Crystal; System; Theory; Remark; Zero-point correction to the reaction energy (from the separated reactants to the product) [eV]
clean Si(001)-(2×1) with rebonded SB steps; "reaction GeCl2(g) → GeCl2* (addition to dangling bonds; the Ge atom bridges the two sites) at two neighbouring rebonded atoms at a step's foot (bare Si and bare Si), slab model with a 4.73 nm² lateral cell"; r2SCAN+rVV10; "a structure isn't fully relaxed; the steps were kept buckled, though a level form with spins is lower in some methods"; 0.06